{"compound": "Al5N2P2As", "space_group": "I-4m2", "system": "on the lattice of Al5N2P2Sb", "method": "vdW-DF3-opt1", "density of states within about 0.2 eV of the Fermi level [states/eV per atom]": 0.085}
{"compound": "FePt₃B₄", "space_group": "Pmm2, no. 25", "system": "on the lattice of FeNi3B4", "method": "LDA", "density of states within about 0.2 eV of the Fermi level [states/eV per atom]": 0.311}
{"compound": "La3B2C2N2", "space_group": "C2/m", "system": "-1% biaxial strain in the (100) plane", "method": "PBEsol", "density of states within about 0.2 eV of the Fermi level [states/eV per atom]": 0.218, "energy relative to the unstrained cell [meV/atom]": 1.786, "mean in-plane stress, positive in tension [GPa]": -1.788}
{"compound": "CuGa₂S₄", "space_group": "P-3m1, no. 164", "system": "on the lattice of CrGa2S4", "method": "r2SCAN-L", "density of states within about 0.2 eV of the Fermi level [states/eV per atom]": 0.445}
{"compound": "Pd₃Au₃In₂", "space_group": "Pmmm, no. 47", "system": "-0.5% uniaxial strain along [001]", "method": "AM05", "remark": "doubtful: the k-mesh, or the interpolation on it, may be too coarse", "density of states within about 0.2 eV of the Fermi level [states/eV per atom]": 0.379}
{"compound": "Ru₂Ni₃Al₃Si₂", "space_group": "Amm2, no. 38", "method": "PBEsol", "density of states within about 0.2 eV of the Fermi level [states/eV per atom]": 0.301}
{"compound": "vanadium ditelluride", "space_group": "P6₃mc, no. 186", "system": "at 1 GPa", "method": "r2SCAN+rVV10", "density of states within about 0.2 eV of the Fermi level [states/eV per atom]": 0.699, "spin polarisation near the Fermi level [%]": 74.90}
{"compound": "SrCa3Ni4", "space_group": "P3m1", "method": "r²SCAN", "density of states within about 0.2 eV of the Fermi level [states/eV per atom]": 0.640, "spin polarisation near the Fermi level [%]": 17.77, "shear modulus (Hill average) [GPa]": 14.37, "Young's modulus (Hill average) [GPa]": 37.43, "elastic constant C11 [GPa]": 79.59, "elastic constant C12 [GPa]": 27.56}